First-principles data

| Compound | Case | Method | Bond length from Sb to the ligand's carboxyl O [Å] | Shortest bond length from Sb to hydroxide [Å] | Longest bond length from Sb to hydroxide [Å] | Bond length from Sb to water [Å] |
|---|---|---|---|---|---|---|
| [Sb(C3H2O4)(OH)2(H2O)]⁻ anion in water | seesaw, singlet, ligand bound by 1 carboxyl O; ligand, in any protonation state: malonate | B3LYP-D4/C-PCM with no outer waters | 2.120 | 2.003 | 2.037 | 2.670 |